DFT results

RPBE ΔSCF on r²SCAN+rVV10 geometries run on Ru(0001), with a quarter layer of O in hcp hollows (2×2), surface Ru atom (bonded to O and 9 Ru, and to C of the adsorbate; 1.1 Å below the adsorbate-free surface's top heavy atom) beside intact adsorbed COS, coverage 0.99 per nm² (remark: its lab check passed, but had no case like this; partly dissociated, with a bond stretched by over 18%; at best metastable, as a reacted form is lower) finished: Ru 3d5/2 binding energy (referenced to the Fermi level, calibrated to one measured line) = 280.06 eV, Ru 3d5/2 core-level shift with respect to the substrate line = 0.07 eV